Calculated properties

PBEsol predicts that Al₃Cu₂Co (Fmm2, #42) (pressurized to 10 GPa) has an a-axis length of 4.562 Å, a unit cell dimension b of 8.698 Å, a c lattice constant of 7.475 Å, a crystallographic density Dx of 5.978 g/cc, an average nearest-neighbor distance of 2.388 Å and a first-shell Co bond distance (max.) of 2.989 Å.
PBEsol gives strontium magnesium tungstate (P4/mbm, #127) a maximum zone-centre vibrational frequency of the computational cell of 878.7 cm-1 and a configurational energy (I4/m ordering taken as zero) of 182.5 meV atom⁻¹.
SevenNet-l3i5 (machine-learned potential) gives TiSnSi₂O₈ (I4̄m2, #119) an elastic tensor component C44 of 61.82 GPa, a Voigt-Reuss-Hill Poisson ratio ν_VRH of 0.333, a polycrystalline P-wave velocity of 8.372 km s⁻¹, a transverse acoustic velocity vT in polycrystalline form of 4.192 km s⁻¹ and a Debye temperature from elastic constants of 640.2 K.
PBE gives NaCuAs (P63/mmc) a lowest Γ-point phonon frequency excluding acoustic modes (imaginary reported as negative) of 35.60 cm-1.